First-principles data

- orthorhombic Mg2SiSe4 (space group Pnma, #62), (100) face, Mg termination above 2 Se, from the bulk band edges: DFT (r2SCAN) electron affinity (EA) 4.1 eV
- polar orthorhombic hafnium dioxide (space group Pca21, #29), interstitial H next to a vacancy on the O sublattice: DFT (r2SCAN) metastable (2+/3+) triple donor level above the valence band 2.90 eV, metastable (2-/-) double acceptor level above the valence band 4.73 eV, metastable (3-/2-) triple acceptor level above the valence band 4.64 eV
- BaSeF6 (space group R-3m), (11-20) surface, ending in 2 F over BaSeF2, from the bulk band edges: DFT (r2SCAN) electron affinity (EA) 2.4 eV
- monoclinic Ag5YSr2S6 (space group C2/m, #12), La replacing Sr, in the growth that favours it most: r2SCAN with HSE06 band edges (remark: further charges may be stable) formation energy for E_F in the middle of the band gap 0.52 eV
- wurtzite AlN (space group P63mc), interstitial N next to interstitial N: hybrid DFT (HSE06) (2-/-) double acceptor level above the valence band 3.46 eV, (2-/-) double acceptor level below the conduction band 2.14 eV
- orthorhombic RhTiAs (space group Pnma, #62), (Rh_Ti + Ti_Rh) defect complex, charge: 0: DFT (r2SCAN) close anti-site pair energy 2.27 eV
- Ba7Ir6O19 (space group C2/m): DFT (r2SCAN) net magnetic moment μ 0.0 μB per atom
- tetragonal GaMg2AgS4 (space group I-42m, #121), interstitial H: r2SCAN with HSE06 band edges (-/+) transition level above the valence band 2.17 eV, (-/+) transition level below the conduction band 1.10 eV
- Au2ZrAl (space group Fm-3m), (110) surface, ending in Au2ZrAl over Au2ZrAl: DFT (r2SCAN) E_surf 1.4 J m⁻²
- tetragonal CaSr4O5 (space group I4/m, #87), Li replacing Ca: r2SCAN with HSE06 band edges (remark: further charges may be stable) 0–0 transition energy for electron capture starting from charge state 0 4.01 eV, lattice relaxation energy for electron capture by the 0 charge state 0.87 eV, average vibrational quantum for electron capture by a centre of charge 0 43 meV, lower bound on the Huang–Rhys factor S for electron capture in charge state 0 20.2, classical ΔE_b for nonradiative electron capture at charge 0 2.84 eV, vertical emission energy for radiative electron capture by the 0 state 3.14 eV
- rhombohedral Sb2SeS2 (space group R-3m, #166), (0001) face, S termination above Sb, from the bulk band edges: r2SCAN+rVV10 electron affinity (EA) 5.1 eV
- tetragonal GaAg2La3 (space group P4/mmm, #123), La vacancy hopping, path: the easiest that leads in all three directions: r2SCAN on a learned potential's paths energy barrier for 3D migration 0.76 eV
- trigonal Bi2Ca2Sr (space group P-3m1, #164), (0001) face, Ca termination above Bi, from the bulk band edges: r2SCAN+rVV10 electron affinity (EA) 1.7 eV
- orthorhombic NaGe3P3 (space group Pmc21, #26), (011) face, Ge termination above Na: DFT (r2SCAN) electron work function 4.2 eV
- hexagonal Al3ScC3 (space group P63/mmc, #194), N replacing C, site 2d at 1/3 2/3 0.75: r2SCAN with HSE06 band edges (remark: further charges may be stable) (0/+) donor level above the valence band 0.74 eV, (0/+) donor level below the conduction band 0.00 eV
- monoclinic SrSiN2 (space group P21/c, #14), (100) face, Sr termination above 2 N: DFT (r2SCAN) E_surf 0.7 J m⁻²
- monoclinic GaBiTe (space group Cm, #8), vacancy on the Bi sublattice, site 2a at 0 0 0, in the growth that favours it most: r2SCAN+rVV10 with HSE06 band edges formation energy for E_F in the middle of the band gap 1.24 eV
- orthorhombic Zn5Rh8B4 (space group Cmmm, #65), (130) face, Zn termination above Zn and Rh: DFT (r2SCAN) electron work function 4.7 eV
- tetragonal GaFe6Ge (space group P4/mmm, #123), (112) face, GaFe6Ge termination above GaFe6Ge: DFT (r2SCAN) E_surf 1.9 J m⁻²
- rhombohedral B4C (space group R-3m), Al on C's site, site 3a at 0 0 0: hybrid DFT (HSE06) (0/+) donor level above the valence band 0.91 eV, (0/+) donor level below the conduction band 1.62 eV, (-/0) acceptor level above the valence band 1.92 eV, (-/0) acceptor level below the conduction band 0.61 eV
- trigonal Zn2SeS (space group P3m1, #156), F replacing Se, in the growth that favours it most: r2SCAN with HSE06 band edges formation energy at the VBM for charge state +1 -0.47 eV, formation energy at the VBM for charge state -1 3.69 eV, formation energy at the VBM for charge state -2 7.11 eV
- Gd0.625Y0.375VO4 (space group I41/amd, #141), randomly substituted solid solution: DFT (r2SCAN) E_form -3.3 eV atom⁻¹
- type-II clathrate Ge (space group Fd-3m), neutral Ge vacancy, site 96g at 0.07 0.07 0.37, Ge-rich: DFT (r2SCAN) unrelaxed defect formation energy 3.76 eV
- SrPtIn (space group Pnma), dilute Si solute: DFT (r2SCAN) (remark: it replaces In) E_sol at the solubility limit 0.87 eV, relaxation volume ΔV_rel -8.0 Å³ per solute atom